DFT results

Within DFT (r2SCAN), ZnMgSe<sub>2</sub> in No. 115 (2 + 2 superlattice) is found to have a mean lattice thermal conductivity at 300 K of 12.57 W/(m K), a lattice thermal conductivity across the c axis at 300 K of 13.71 W/(m K), a lattice thermal conductivity along the c axis at 300 K of 10.30 W/(m K) and a mean lattice thermal conductivity at 300 K with a single isotope of each element of 13.31 W/(m K).
Within DFT (r2SCAN), LiGaF4 in Cmmm is found to have a mean lattice thermal conductivity at 300 K of 7.752 W/(m K) and a mean lattice thermal conductivity at 300 K with a single isotope of each element of 7.784 W/(m K).
GaSb-I was studied in PET-OMat-S (machine-learned potential), where its mean lattice thermal conductivity at 300 K equals 25.47 W/(m K) and its mean lattice thermal conductivity at 300 K with a single isotope of each element equals 26.05 W/(m K). Measurements on GaSb (F-43m) find a thermal conductivity of 0.35 W/(cm K) (zincblende, 300 K).
Cd<sub>2</sub>MgS<sub>3</sub> in No. 71 (+3% shear strain between [010] and [001]) was studied in PET-OMat-S (machine-learned potential), where its mean lattice thermal conductivity at 300 K equals 1.847 W/(m K) and its mean lattice thermal conductivity at 300 K with a single isotope of each element equals 1.853 W/(m K).
Within DFT (r2SCAN), Mg2Zn3O5 in I-4m2 (at 1.5 GPa) is found to have a mean lattice thermal conductivity at 300 K of 29.24 W/(m K), a lattice thermal conductivity across the c axis at 300 K of 34.20 W/(m K) and a mean lattice thermal conductivity at 300 K with a single isotope of each element of 31.49 W/(m K).
Al<sub>2</sub>ZnGeN<sub>4</sub> in No. 121 was studied in DFT (r2SCAN), where its mean lattice thermal conductivity at 300 K equals 77.51 W/(m K), its lattice thermal conductivity across the c axis at 300 K equals 81.10 W/(m K) and its mean lattice thermal conductivity at 300 K with a single isotope of each element equals 85.41 W/(m K).
Within PET-OMat-S (machine-learned potential), Al<sub>2</sub>InP<sub>2</sub>Sb in No. 8 (+2.4% uniaxial strain along [100]) is found to have a mean lattice thermal conductivity at 300 K of 16.48 W/(m K) and a mean lattice thermal conductivity at 300 K with a single isotope of each element of 16.59 W/(m K).
ZnCdMgO<sub>3</sub> in No. 156 (at 5 GPa) was studied in DFT (r2SCAN), where its mean lattice thermal conductivity at 300 K equals 13.78 W/(m K), its lattice thermal conductivity across the c axis at 300 K equals 18.14 W/(m K), its lattice thermal conductivity along the c axis at 300 K equals 5.061 W/(m K) and its mean lattice thermal conductivity at 300 K with a single isotope of each element equals 14.54 W/(m K).